First-principles data

ZrSn3Se8 (P2/m), sheet, 1 layer / rVV10 / work function φ: 5.98 eV